Calculated properties

Calculations on Y2Mn2Te5 (C2/m) with r2SCAN+rVV10 yield a ΔEf of -1.12 eV per atom. Calculations on MgFeGeVO6 (P1) with r2SCAN+U yield a bulk modulus of 178 GPa. With r2SCAN+rVV10, we obtain for IrZn2Sb (Cmcm) a volumetric mass density of 10.51 g cm⁻³, an energy above the convex hull of competing phases of 199 meV atom⁻¹, a cohesive energy per atom of 3.56 eV per atom and a total density of states (TDOS) at EF of 0.33 per eV per atom. With DFT-HSE06, we obtain for Ti2Rb4NH2OF15 (P1) a calculated minimum vertical gap between the valence and conduction bands of 5.01 eV. Calculations on PbCrO4 (P21/c) (light: 405, lifetime: 1, gap: HSE06, bands: semilocal) with a photovoltaic cell's simulation (drift-diffusion, with HSE06's gap and AMSET on r2SCAN's bands) yield a ηPV (405 nm laser illumination) of 56.1 %, a Voc (405 nm laser) of 2.33 V, a short-circuit current density Jsc normalized to laser irradiance at 405 nm of 290 mA/W and a fill factor under 405 nm laser illumination of 83 %. Calculations on Mo10O27 (P2/m) with r2SCAN+U yield a volumetric mass density of 3.81 g cm⁻³ and a total density of states (TDOS) at EF of 0.039 per eV per atom. Calculations on Ni5Si (Cmmm) with DFT-r2SCAN yield a net magnetization of 0.31 Bohr magnetons per atom. Calculations on WCoB (Pnma) with DFT-r2SCAN yield a direction-averaged CLTE at room temperature (full QHA with r2SCAN) of 5.9 10⁻⁶/K and a proportion of the positive part of the thermal expansion coefficient α at room temperature cancelled by phonons with Grüneisen parameter γ < 0, from the r2SCAN functional of 0.00 %. With DFT-r2SCAN, we obtain for westerveldite (FeAs) a volumetric mass density of 7.75 g cm⁻³, an energy above the convex hull of competing phases of 0 meV atom⁻¹, a cohesive energy per atom of 3.87 eV per atom and a total density of states (TDOS) at EF of 0.07 per eV per atom. When it is measured, the density is 7.83 g/cm³ (298 K). Calculations on the (10-10) face of S (P3_221) with r2SCAN+D4 yield a specific surface energy of 0.13 J/m². With r2SCAN+U, we obtain for α-MnSO4 an energy lowering from the trial's own spin structure to the most stable one found, whether collinear or non-collinear of 0.0 meV per magnetic atom, a stabilisation energy of non-collinear magnetic order at fixed crystal structure of 0.0 meV per magnetic atom, an energy gain of noncollinear order over the lowest collinear state of 0.0 meV per magnetic atom, an energy lowering from the most stable planar or collinear to a non-coplanar spin structure of 0.0 meV per magnetic atom, a ΔE = E(FM) − E(lowest order, noncollinear included) of 5 meV per magnetic atom and a μ₀M (noncollinearity allowed) of 0.00 T. Calculations on Al2MnLa2SrO9 (I4/mmm) with DFT-HSE06 yield an elastic modulus E at the HSE06 level of 333 GPa, a shear modulus calculated with the HSE06 hybrid functional of 136 GPa and a B0 of 203 GPa. With B3LYP, we obtain for Ti3AlTbCa3O12 (Pc) (remark: 4f levels left out) a calculated band gap Eg of 4.64 eV. Calculations on Ti3S4F (P1) with r2SCAN+rVV10 yield a net magnetization of 0.02 Bohr magnetons per atom. With DFT-r2SCAN, we obtain for In3Ir12TaB2 (P-4m2) a ΔEf of -0.32 eV per atom. Calculations on AuGeNbO5 (P3) with DFT-r2SCAN yield a calculated band gap Eg of 0.17 eV.